Compound; Symmetry; System; Theory; Result
PdSnTe; Pca21; 119Sn Mössbauer spectrum; r2SCAN meta-GGA; "isomer shift against CaSnO3 or SnO2 (Sn) 2.29 mm/s; quadrupole splitting (Sn) -1.20 mm/s; field gradient Vzz (Sn) 14.1 ×10²¹ V/m²; field gradient's asymmetry (Sn) 0.41"
PdPt6Ag; Amm2, No. 38; -; r2SCAN meta-GGA; mean interband ε2 from 800 to 2500 nm 55
Na8OI3Br3; R-3m, No. 166; -; r²SCAN + SOC; "valence spin splitting 0.00 meV; valence spin splitting coefficient α 0.00 eV Å; conduction spin splitting 0.00 meV; conduction spin splitting coefficient α 0.00 eV Å"
Sc3ZrRu; C2/m, No. 12; -; r2SCAN meta-GGA; "colour CIELAB (L*) 77; colour CIELAB (a*) 1; colour CIELAB (b*) 3; colour CIELAB (C*) 3"